First-principles data

Sn2ZnO3 in Pmmn
functional: LDA
heat of formation: -1.30 eV per atom

Nb12TaSb3 in Pmmm
functional: r2SCAN
heat of formation: -0.28 eV per atom

ordered Mg0.75Zn0.25SiN2 in C2
functional: PET-OMat-S+D3(BJ) (machine-learned potential)
heat of formation: -1.24 eV per atom

CdAu2MgBa in C2
functional: PBEsol
heat of formation: -0.56 eV per atom

VZr2Hf4Sb2 in Amm2
functional: LDA
remark: doubtful: it includes the strain energy of another functional's geometry
heat of formation: -0.38 eV per atom

A15 Cr3Si
functional: MS1
remark: doubtful: it includes the strain energy of another functional's geometry
heat of formation: -0.09 eV per atom
measured: formation enthalpy -33 kcal/mol (298 K)

PbGeAs4Te8 in Cm
functional: rev-vdW-DF2
heat of formation: -0.06 eV per atom

AcHO2 in P2_1
functional: PBEsol
heat of formation: -2.61 eV per atom

Al2Pt3 in P6_3/mmc
functional: r2SCAN
heat of formation: -0.93 eV per atom

HgAuLi3Hf in P3m1
functional: r2SCAN
heat of formation: -0.27 eV per atom

Zr8Au4Zn3Hg in Immm
functional: PET-OMAD-S (machine-learned potential)
heat of formation: -0.41 eV per atom

Bi3SbSeTe5 in Imm2
functional: r2SCAN
heat of formation: -0.04 eV per atom